FeB-type TiSi (space group Pnma), (100) surface, 9.7 Å film by DFT-PBE -> electronic DOS in a window of about ±0.2 eV centered on the Fermi energy 0.548 states/eV per atom